We ran r2SCAN+rVV10 on KTaO3 in its perovskite form ((001) film at +3% biaxial strain, space group Amm2) (remark: not checked against measurements) and found that its mean bond length of K is 2.851 Å, its shortest bond of K is 2.758 Å, its effective coordination number of K is 11.8, its largest displacement of K from its ideal site is 0.12 Å, its mean bond length of Ta is 1.978 Å and its shortest bond of Ta is 1.906 Å.